Simulation summary

## TaRuCo (space group P63/mmc, #194), +3% strain applied along the [0001] axis
PBEsol results
mean atomic volume: 14 Å³ per atom

## Mg2Cd (space group C2/c, #15)
r2SCAN+SOC results
calculated band-gap energy: 0.0 eV